Calculated properties

r²SCAN predicts that antimony substituting for germanium (Sb_Ge) (site 1 of 3) in Ge3Si (space group Pmma) (1 in 24) has a calculated largest energy gap near the Fermi level of 0.451 eV and a calculated energy of the lowest unoccupied state relative to the highest occupied state of 0.000 eV.
r²SCAN gives manganese substituting for titanium (Mn_Ti) in CoTiSi (space group P-62m) (1 in 9) a ΔE_sub of 1.08 eV.